The ligand transfer O* + NbF5 → O-NbF4* + F*, which hands F to a top Mg atom (originally bonded to 5 O) on clean MgO(100) slab (lateral cell area of 1.41 nm²) was studied in r²SCAN+rVV10 (remark: the saddle may be that of another motion), where its F-Mg distance at the transition state (a bond that the reaction forms) equals 1.86 Å, its Nb-O distance at the transition state (a bond that the reaction forms) equals 1.95 Å, its Nb-F distance at the transition state (a bond that the reaction breaks) equals 4.08 Å and its lower bound on the transition state's imaginary frequency equals 113 cm-1.